Calculated properties

[r2SCAN+D3(BJ)-ATM] Ca3Cu2O4Br2 (I4/mmm), nanosheet, number of layers: 2: average DOS within approximately ±0.2 eV of the Fermi level = 0.141 states/eV per atom
[HSE03] Pd5Cu4 (101) surface (I4/mmm), 10.1 Å thick layer: average DOS within approximately ±0.2 eV of the Fermi level = 0.454 states/eV per atom
[r2SCAN+SOC] Pt5Sn (C2/m), (100) surface, 16.7 Å film: average DOS within approximately ±0.2 eV of the Fermi level = 0.842 states/eV per atom
[PBEsol] In4AsSb3 (C2/m), (010) surface, 6.2 Å film (remark: doubtful): average DOS within approximately ±0.2 eV of the Fermi level = 0.561 states/eV per atom
[PBEsol] La3Ti2N6 (101) surface (I4/mmm), 3.9 Å thick layer: average DOS within approximately ±0.2 eV of the Fermi level = 0.682 states/eV per atom
[BEEF-vdW] Ti3Cu2O (001) surface (P4132), 10.0 Å thick layer: average DOS within approximately ±0.2 eV of the Fermi level = 1.029 states/eV per atom
[MS-B86bl] Mg3La3Au2In (10-10) surface (P-62m), 13.1 Å thick layer: average DOS within approximately ±0.2 eV of the Fermi level = 0.801 states/eV per atom
[r2SCAN] WMoC (P-3m1): average DOS within approximately ±0.2 eV of the Fermi level = 0.462 states/eV per atom
[HSE06] Zr5NbC6 (010) surface (C2/m), 4.9 Å thick layer: average DOS within approximately ±0.2 eV of the Fermi level = 0.330 states/eV per atom
[HSEsol] Pt2Sn (I4/mmm), (100) surface, 7.8 Å film: average DOS within approximately ±0.2 eV of the Fermi level = 0.467 states/eV per atom
[HSE06] RuNiCu2 (R3m), (11-20) surface, 7.7 Å film (remark: doubtful: the cells may be in different spin or electronic states, so their differences needn't come from the stated change): average DOS within approximately ±0.2 eV of the Fermi level = 0.490 states/eV per atom
[PBEsol] CaAlSi (100) surface (I41md), 12.6 Å thick layer: average DOS within approximately ±0.2 eV of the Fermi level = 0.409 states/eV per atom